DFT results

The (Al$_{\mathrm{In}}$ + Mo$_{\mathrm{In}}$) complex in bixbyite In$_2$O$_3$ (charge +1, spin 1, on the In site with 6 O at a mean 2.18 Å and the In site with 6 O at a mean 2.19 Å, about C1 symmetry, nucleus: In with 6 O at 2.13 to 2.28 Å, 3.31 Å from the atom with the most spin) was studied in DD-PBE0 on HSE06 geometries (remark: the isotropic part lacks core polarization), where its isotropic ¹¹⁵In hyperfine coupling a equals 89.0 MHz and its axial ¹¹⁵In hyperfine coupling b (A∥ = a + 2b) equals 1.13 MHz.